Calculated properties

- monoclinic KNa$_3$O$_5$Tc (space group C2/m, No. 12): r²SCAN hole effective mass along b 22 m_e, valence-band hole effective mass at an angle of 12° to a 25 m_e